the second transition state of Si-O bond rupture in the wet etching of SiO2 by aqueous OH⁻ (cluster model Si(OH)2F-OSiH3) (4 further explicit waters, etchant at 1 mol/L, associative path; at this point: Si-O breaks) was studied in B3LYP-D4/C-PCM, where its Si-O bond distance (bond to the leaving group) equals 2.408 angstrom and its unsigned wavenumber of the imaginary mode equals 84 cm-1.